At the r²SCAN level, In dissolved in cubic Ni3Si (trinickel silicide) (space group Pm-3m, No. 221) (chemical potentials bounded by the elemental phases or spontaneous vacancy formation, competing compounds not considered) (remark: this method missed its lab check; this route is in doubt) shows an equilibrium Ea for Ni-vacancy-assisted diffusion from the ground-state site, Ni-rich of 4.01 eV and an equilibrium activation energy for diffusion by the Ni vacancy mechanism, relative to its most stable site (Si-rich limit) of 1.75 eV. According to HSE06-D3(BJ)//r2SCAN+rVV10, the etch step (*Ge)(*Si)(*SiF)GeF + F2(g) → (*Si)(*SiF)GeF2 + *GeF (F2 breaking the Ge-Ge back bond) on Si0.5Ge0.5(100)-(2×1), with one F on each dimer atom (at the Ge that starts bonded to F at 1.75, Si at 2.40, Si at 2.47 and Ge at 2.43 Å, whose 2.43 Å bond breaks, 1.22 nm² cell) (remark: its k-points omit Γ, so the gap may be too wide; one random arrangement of the alloy) has a calculated initial thin-slab band gap including surface states of 1.83 eV, a pre-reaction highest occupied energy level of the slab with respect to vacuum of -7.37 eV, a slab conduction band minimum (CBM) including surface states, relative to vacuum, before reaction of -5.54 eV, a calculated thin-slab band gap including surface states after the reaction step and removal of any gaseous product of 2.01 eV, a highest occupied eigenvalue of the reacted slab, referenced to the vacuum level, with no gas-phase products present of -7.65 eV and a lowest unoccupied energy level of the slab relative to vacuum after the reaction step and removal of any gaseous product of -5.63 eV.